Computed values

Calculations on the gas-phase dissociation Et2S2 → CH3CH2SS + C2H5 (parent molecule: diethyl disulfide) with ωB97M-V//ωB97X-D3(BJ) (remark: not checked against measurements) yield a bond dissociation energy (BDE) at 0 K of 2.48 eV. With B2GP-PLYP-D3(BJ)//ωB97X-D3(BJ), we obtain for the gas-phase electron-impact dissociative ionization e + IrCl4 → IrCl3⁺ + Cl + 2e (remark: not checked against measurements; a ground state's spin is unsure) a 0 K thermochemical threshold energy of 11.52 eV. With ωB97X-D3(BJ), we obtain for gaseous CHCl2I⁺ (doublet, cation of: dichloroiodomethane) a stockholder (Hirshfeld) charge on C of 0.01 e, a stockholder (Hirshfeld) charge on H of 0.10 e, an algebraically smallest Hirshfeld charge of an individual chlorine atom of 0.12 e, a most positive Hirshfeld charge on a single Cl atom of 0.18 e, a stockholder (Hirshfeld) charge on I of 0.58 e and a Hirshfeld spin population on the C atom of 0.01. With HSE, we obtain for an Al atom (bonded to 6 O at 1.87 to 2.02 Å; 0.9 Å into the amorphous Al2O3 from the SiO2/Al2O3 interface nearest the channel's lower face) in a stack of film of Al2O3 on SiO2-covered Si(001) (remark: one small model of the interface) a q_IAO(Al) in the ground state of 1.29 e. With harmonic transition-state theory on rev-vdW-DF2, we obtain for the elementary step CCHCHC* + O* → CCHCC* + OH* on Rh(211) (remark: this method missed its lab check on barriers; the barrier may be too low, as DFT didn't follow the whole path) a log10 of the forward rate coefficient in s⁻¹ per surface site at 200 °C, for unit coverages of the reactants of -3.6, a log10 of the forward rate coefficient in s⁻¹ per surface site at 300 °C, for unit coverages of the reactants of -0.6, a log10 of the forward rate coefficient in s⁻¹ per surface site at 400 °C, for unit coverages of the reactants of 1.4 and a log10(k_rev/s⁻¹) at 300 °C, per site at unit coverages of 2.2. With RPBE//rev-vdW-DF2, we obtain for tetragonal PdO (space group P42/mmc) (remark: not checked against measurements; counts from a falsely ferromagnetic state of an element) a harmonic formation free energy at 200 °C relative to solid Pd and gaseous O2 at 1 bar of -0.074 eV per atom, a harmonic formation free energy at 300 °C relative to solid Pd and gaseous O2 at 1 bar of -0.026 eV per atom and a harmonic formation free energy at 400 °C relative to solid Pd and gaseous O2 at 1 bar of 0.023 eV per atom. With r2SCAN+rVV10, we obtain for an inhibitor layer of (diethylamino)trimethylsilane (bound by SiMe3(NEt2) → SiC7H18N* + ½ H2) on clean TiN(100) (supercell area 1.78 nm², surface density 0.6 molecules per nm²) (remark: this layer may not form) a fractional surface coverage by the molecules' van der Waals spheres of 0.27, a largest opening diameter of 10.4 Å and a mean molecular height above the surface, measured to the topmost atom of 5.6 Å. With r2SCAN-D4//ωB97X-D3(BJ), we obtain for the reaction BHI(g) + e⁻ → BI(g) + H⁻(g) (remark: not checked against measurements) a 0 K thermochemical threshold energy of 2.50 eV. With RPBE ΔSCF on r2SCAN+rVV10 geometries, we obtain for a Cl atom (bonded to 3 Ir of the surface) of the adsorbed product of the step TaCl5 → TaCl4* + Cl* on bare Ir(111) (coverage 0.98 per nm²) (remark: not checked against measurements; the product may have lower forms) a Cl 2p3/2 core-electron binding energy (CEBE) shift, with the work function of the surface without adsorbate added, vs. the mean CEBE of the inequivalent Cl atoms attached to Ta in an isolated TaCl5 molecule of -1.70 eV. With ωB97M-V//ωB97X-D3(BJ), we obtain for the dissociation of RuHCl⁻ into RuH and Cl⁻ in the gas phase (remark: not checked against measurements) a ΔE_diss(0 K) of 2.23 eV. Calculations on a free-standing (100) nanofilm (thickness 0.64 nm) of Mo2N (space group I41/amd) ([010] transport, 3 ML slab, 300 K) with RPBE on rescaled r2SCAN geometries (remark: not checked against measurements) yield a width-normalized ballistic conductance of 5.79 G₀/nm, a ballistic electrical conductance divided by cross-section area of 0.697 ×10¹⁵ S/m², an area-normalized ballistic conductance relative to bulk of 0.756 and a fraction of bulk conductivity at the same constant scattering time of 0.778. Calculations on a-InGaZnO (In:Ga:Zn = 4:1:1) with one O atom replaced by Cl (O site with d(O–Zn) = 1.96 Å and d(O–In) = 2.09, 2.14, 2.20 Å in the defect-free cell) with DD-PBE0 (remark: a learned potential made the glass; not checked against measurements; one site in one model; includes a lasting rearrangement of the glass) yield an energy of reaction of ½Cl2 with the oxygen vacancy of charge 0 to give a filled site of charge +1 (Fermi level at the bottom of the conduction band, negative if energetically favourable) of -1.58 eV and an energy of reaction of ½Cl2 with the oxygen vacancy of charge +2 to give a filled site of charge +1 (Fermi level at the bottom of the conduction band, negative if energetically favourable) of -1.54 eV.